Simulation summary

## amorphous indium gallium zinc oxide with an atomic ratio of In:Ga:Zn = 10:1:1, O atom (neighbours In at 2.08 Å (which has 5 O), In at 2.14 Å (5 O), In at 2.20 Å (6 O); 2.54 Å from the defect) at interstitial H (charge -1; as H on metal; nearest metals In at 1.9 Å, In at 1.9 Å, In at 2.4 Å, Zn at 2.7 Å and In at 3.0 Å)
r2SCAN meta-GGA results
remark: not checked against measurements; a learned potential made the glass; usually not the lowest form at this charge; without the cell's charged background, about 0.2 eV higher per unit of positive charge; with the core hole its sign may differ
initial-state oxygen 1s core-electron binding energy minus its mean value in the film without defects: -0.61 eV
ΔEB(O 1s, initial state) with respect to the same site in the defect-free cell: -0.41 eV

## bare Cu(111) surface, reaction RuO4 → RuO3* + O* at a full inhibitor layer of 1,3-dimethylimidazol-2-ylidene (bound by IMe → C5H7N2* + ½ H2; 3.4 per nm²), 1.48 nm² cell, gas at 10 Pa
transition-state theory on rev-vdW-DF2//r2SCAN+rVV10 results
remark: not checked against measurements; the inhibitors move aside, over an unknown barrier; the product can fall back, so it assumes a further step that takes 1 s; with estimated vibrations
log10(r_net / s⁻¹) per site at 150 °C, competing reactions neglected: -3.7
log10(r_net / s⁻¹) per site at 250 °C, competing reactions neglected: -2.8
log10(r_net / s⁻¹) per site at 350 °C, competing reactions neglected: -2.3

## α-cristobalite SiO2(101) surface with 4.9 single silanol groups per nm², surface O atom (bonded to Si, and to Al of the adsorbate; 0.3 Å below the adsorbate-free surface's top heavy atom) beside the adsorbed product of the step O-AlMe(OiPr)* + H → O-Al(OiPr)* + CH4 (earlier: AlMe2(OiPr) monomer binds at O-H and loses Me as CH4), coverage 0.61 per nm²
PBEsol ΔSCF on r2SCAN+rVV10 geometries results
remark: its lab check passed, but had no case like this; the product may have lower forms
binding energy Eb of the oxygen 1s level with respect to the vacuum level of the surface without adsorbates (calibrated to one measured line): 536.82 eV
ΔBE(O 1s) vs. the substrate peak: -1.12 eV

## gas-phase reaction ZrCp2(OtBu)2 → ZrCp2(OtBu) + OtBu
PBE0-D3(BJ) results
remark: not checked against measurements
reaction enthalpy for bond cleavage at 298 K: 379.1 kJ/mol
molar reaction entropy Δ_rS_m at 298 K and 1 bar: 205 J/(mol K)

## a-InGaZnO4 (cooling rate 3 K/ps), O atom (neighbours Ga at 1.88 Å (which has 4 O), In at 2.22 Å (6 O), In at 2.28 Å (5 O), In at 2.31 Å (6 O)), defect-free, quenched sample 2
r2SCAN ΔSCF results
remark: not checked against measurements; a learned potential made the glass
core-electron binding energy shift ΔCEBE of O 1s from the O mean in the defect-free film: 0.05 eV

## hexagonal Ti5Si3 (pentatitanium trisilicide) (P6_3/mcm), Mo_Si center
PBEsol on r2SCAN geometries results
remark: not checked against measurements
E_sol(Mo), μ_Mo = E_bulk(Mo), μ_Si = E_bulk(Si): 3.21 eV

## dissociative electron ionisation of an isolated NH2 molecule giving neutral NH, H⁺ and 2 outgoing electrons
B2GP-PLYP-D3(BJ)//ωB97X-D3(BJ) results
remark: not checked against measurements
thermochemical threshold Eth(0 K): 17.46 eV

## *SiBrCl3 → *SiCl3 + *Br on t-WSi2(112) (tetragonal phase, Si-terminated)
optB88-vdW//rev-vdW-DF2 results
remark: not checked against measurements
reaction energy with each species adsorbed separately: -1.59 eV

## a 4-layer stack of WSe2 in AbA BcB CaC AbA stacking, sites lettered from the bottom, anions in capitals
optB86b-vdW results
remark: not checked against measurements
cell parameter a (kept at the isolated-layer value): 3.297 Å
binding energy per pair of adjacent layers: 24.80 meV/Å²
potential step (top vacuum minus bottom vacuum): -152.0 mV
out-of-plane 2D polarization (positive upward): -1.346 pC/m

## elemental silicon-I, N_Si center
r2SCAN meta-GGA results
remark: this charge state isn't settled; may be far off, from a poor partition
nitrogen Bader net charge at a total defect charge of +1: -2.08 e

## cubic Ru (elemental ruthenium) (Fm-3m), Mg_Ru at the (111) intrinsic stacking fault
r2SCAN (VASP) results
remark: this method missed its lab check; the reference site may not be converged
Δγ per 1% of sites (dilute random solution estimate): 12.7 mJ/m²

## gaseous AlMe(Me-amd), name: (N,N'-dimethylacetamidinato)(methyl)aluminium
PBE0-D3(BJ)//ωB97X-D3(BJ) results
remark: not checked against measurements
IP_vert: 6.03 eV
first adiabatic ionization energy: 4.98 eV
EA (vertical): -0.03 eV
EA (adiabatic): 0.28 eV
first VDE of the corresponding monoanion: 0.65 eV

## TaC (Fm-3m), neutral Ta vacancy, removed Ta referred to the pure element
RPBE on rescaled r2SCAN geometries results
remark: not checked against measurements
defect formation enthalpy ΔHf: 3.33 eV

## amorphous Si3N4 with 4.3×10¹⁴ cm⁻² NH2 and 4.3×10¹⁴ cm⁻² NH, MoCl5 adsorbed on a full inhibitor layer of butylamine (bound by BuNH2 → C4H11N*; 1.7 per nm²), less one molecule per cell,, 1.16 nm² cell
optB88-vdW//r2SCAN+rVV10 results
remark: not checked against measurements; a better pose may have been missed; one patch of a glass that a learned potential made; the slab has a lower form
E_ads of the molecule (negative = bound): -1.98 eV

## bare W(110) vs. a-HfO2 (6.7 OH/nm²), initial uptake of MoO2Cl2 after the inhibitor butanal (100 Pa; a full layer wherever it stays), precursor at 10 Pa
transition-state theory on optB88-vdW//r2SCAN+rVV10 (no better than guessing on published processes) results
remark: r2SCAN+rVV10 missed its lab check on sticking probabilities; first steps on ideal surfaces, not a film's selectivity; one patch of a glass that a learned potential made; this approach missed its lab check on selectivity; uptake on HfO2 is rough; uptake on W(110) may be too high
log10[uptake rate on W(110) / uptake rate on HfO2] at 250 °C: -0.6

## hydroxylated monoclinic HfO2(-111), with 2.3 terminal OH and 2.3 bridging OH per nm², C atom (in C4H10O3P; bonded to 3 H and C) of reacted BuPO3H2 (split into C4H10O3P (on Hf) and H (on O)), coverage 0.76 per nm²
PBEsol ΔSCF on r2SCAN+rVV10 geometries results
remark: its lab check passed, but had no case like this; other products may be lower
binding energy Eb of the carbon 1s level with respect to the vacuum level of the surface without adsorbates (calibrated to one measured line): 290.34 eV

## sublimation 1/2 Ga2(C8H15N2)2(Et)4(s) → GaC12H25N2(g) (C8H15N2 has SMILES CCC(C)N=C1CCC[N-]1), molecular crystal, space group P21/c, 2 formula units per primitive cell, hypothetical packing copied from the Al analogue
r2SCAN+rVV10//rev-vdW-DF2 results
remark: the same calculation in rev-vdW-DF2 missed its lab check on differences between like compounds
static energy of sublimation ΔE_sub, phonons and molecular vibrations excluded: 133.5 kJ/mol
Δ_subH at 298 K: 127.9 kJ/mol

## bare W(110) surface, reaction [C7H5O]* + Mo(CO)6 → [C7H5O]Mo(CO)5* + CO at a full inhibitor layer of benzaldehyde (bound by benzaldehyde → C7H5O* + ½ H2; 2.0 per nm²), 1.48 nm² cell
r2SCAN+rVV10 results
remark: not checked against measurements
apparent barrier (transition state vs. separated reactants): 0.77 eV
Ea from the adsorbed state: 1.45 eV
adsorbed-product state energy with respect to the isolated reactants: 0.09 eV
reaction energy from the separated reactants to the separated products: 0.28 eV

## wurtzite-type GaN with boron substituted on 4.17% of the cation sites, (0001) film at +3% biaxial strain, one quasi-random Ga46B2N48 cell, lowest unconstrained path found for polarization reversal in 48 formula units
DFT (PBEsol) results
remark: not checked against measurements
energy barrier for polarization reversal: 93.9 meV per formula unit

## transformation of NH2OH plus Si(OH)3(OSiH3) into Si(OH)3(ONH2) plus SiH3(OH) under aqueous conditions, undissociated molecules at 1 mol/L in pure water, no explicit solvent
ωB97M-V/SMD//B3LYP-D4 results
remark: checked against only a few measurements
G(products) − G(reactants) at 25 °C: 18.7 kJ/mol
ΔE_rxn (electronic): 20.7 kJ/mol

## gas-phase ion-pair formation e⁻ + PMe2(NHMe) → PMe(NHMe)⁺ + CH3⁻ + e⁻
ωB97M-V//ωB97X-D3(BJ) results
remark: not checked against measurements
thermochemical threshold Eth(0 K): 9.25 eV

## germanium-I, O_Ge center, neutral, O relaxed off the site
HSE06 (partly with r2SCAN force constants) + T-matrix and Boltzmann transport results
remark: the same calculation in r2SCAN missed its lab check; from a small supercell, whose images affect the defect strongly; rough, as an atom is too loosely held to be harmonic; rough, as it relaxed to another structure than r2SCAN's; that move may be an artifact of one k-point; rough, as its distortion may be an artifact of one k-point
phonon thermal conductivity at 300 K and a defect density of 1 × 10¹⁷ cm⁻³: 65.0 W/m-K
phononic thermal conductivity at 300 K with 1 × 10¹⁸ defects per cubic centimeter: 59.1 W/m-K
kL (300 K, defect conc. 1e19 cm⁻³): 43.4 W/m-K
lattice contribution to the thermal conductivity at 300 K with 1 × 10²⁰ defects per cm³: 20.4 W/m-K

## second intermediate species formed when an aqueous HF2⁻ ion breaks the silicon–oxygen bond of the SiO2 model compound SiF3-OSi(OH)3, 3 further explicit waters, etchant at 1 mol/L, associative path; at this point: adduct
ωB97M-V/SMD//B3LYP-D4 results
Wiberg index of the scissile Si–O bond to the leaving group: 0.55
intrinsic atomic orbital partial charge on the central silicon atom: 1.98 e
intrinsic atomic orbital (IAO) charge of the departing oxygen: -1.04 e

## amorphous-phase Al2O3, reaction Al-O + CH3OH → Al-OCH3 + H-O of one molecule with one Al-O bond, at one 1.81 Å bond picked as typical, with the attacked Al bonded to 4 O, and the leaving O to 4 Al at angles of 105°, 106° and 109° to the bond
r2SCAN on r2SCAN+rVV10 geometries results
remark: not checked against measurements; a learned potential made the glass; other bonds change too; the search is unsure in glasses with a metal; includes a lasting rearrangement of the glass
initial-state energy (molecule next to the bond) referenced to the free gas and the bare glass: 4.13 eV

## 4H-carborundum (P6_3mc), V_C-V_C pair, in its lowest form at each charge
r2SCAN meta-GGA results
remark: not checked against measurements
algebraically smallest eigenvalue of Pij, the elastic dipole tensor, in the 0 charge state (positive if the crystal expands): -23.3 eV
intermediate eigenvalue of the elastic dipole tensor in charge state 0 (positive for lattice expansion): 4.5 eV
largest principal value of the elastic dipole tensor in charge state 0 (positive for lattice expansion): 11.5 eV

## the reaction MoO(Cp)* → Mo(Cp)* + O* on Mo(321)
harmonic transition-state theory on r2SCAN+rVV10//rev-vdW-DF2 results
remark: the same calculation in rev-vdW-DF2 missed its lab check on barriers
decadic logarithm of the forward rate coefficient in s⁻¹ at 200 °C: 8.4
decadic logarithm of the forward rate coefficient in s⁻¹ at 300 °C: 9.2
decadic logarithm of the forward rate coefficient in s⁻¹ at 400 °C: 9.7
log₁₀(k_−1/s⁻¹), reverse step, per site with θ = 1 for each reacting adsorbate, T = 300 °C: 8.7

## hexagonal Zr (zirconium) (P6_3/mmc), W diffusing by the vacancy mechanism, on Zr's site, paired with a vacancy of Zr
RPBE on r2SCAN geometries results
remark: the same calculation in r2SCAN missed its lab check on differences between solutes
intrinsic diffusion activation energy (equilibrium vacancies): 2.69 eV
activation energy of diffusion at a fixed vacancy concentration: 0.64 eV

## polar orthorhombic (Pca21) HfO2 with Al on 6.25% of the cation sites and compensating vacancies on 1.56% of the O sites, (001) film at -1% biaxial strain, one quasi-random Hf30Al2O63 cell, uniform polarization reversal with oxygen crossing the cation planes, through Pbcm
r2SCAN+rVV10 results
remark: not checked against measurements
energy barrier for polarization reversal: 149.1 meV per formula unit
end-point energy difference of the switching path (final minus initial) at fixed dopant arrangement: 14.5 meV per formula unit
half of the polarisation reversal 2P_s along the c-axis: 71.2 μC cm⁻²

## Ruddlesden-Popper Ba3Zr2O7, (001) film at +2% biaxial strain, space group Cmcm
DD-PBE0 on r2SCAN+rVV10 geometries results
remark: not checked against measurements
calculated energy band gap: 4.97 eV

## antipolar orthorhombic (Pbca) ZrO2 with Cd on 9.38% of the cation sites and compensating vacancies on 4.69% of the O sites, stress-free, one quasi-random Zr29Cd3O61 cell
HSE06 on r2SCAN+rVV10 geometries results
remark: not checked against measurements; the polar phase is strongly distorted
highest occupied level relative to that of the polar Pca2_1 phase, aligned at the anions: -0.12 eV
conduction-band offset relative to the polar Pca21 phase (anion-aligned): -0.29 eV

## amorphous indium gallium zinc oxide with an atomic ratio of In:Ga:Zn = 2:1:2, H atom (neighbours Zn at 1.64 Å (which has 3 O), In at 2.05 Å (4 O); nearest O at 2.51 and 2.68 Å) at interstitial H (charge -1; as H on metal; nearest metals Zn at 1.6 Å, In at 2.0 Å, Zn at 2.8 Å, Zn at 3.5 Å and Zn at 3.6 Å)
r2SCAN meta-GGA results
remark: such values missed their lab check, which had only other elements; a learned potential made the glass; usually not the lowest form at this charge
²H C_Q: 0.044 MHz
electric-field-gradient (EFG) asymmetry η: 0.69

## Cu2O(100) with 5.6 bridging OH/nm² (model of native copper oxide), MoO2Br2 adsorbed, 1.43 nm² cell
transition-state theory on HSE06-D3(BJ)//r2SCAN+rVV10 results
remark: not checked against measurements; an electron probably moves on adsorption
Arrhenius parameter Ea of molecular desorption at 250 °C: 1.28 eV
log10(k_des/s⁻¹) for molecular desorption at 150 °C: 2.5
log10(k_des/s⁻¹) for molecular desorption at 250 °C: 5.4
log10(k_des/s⁻¹) for molecular desorption at 350 °C: 7.4
log10(k_des/s⁻¹) for molecular desorption at 450 °C: 8.7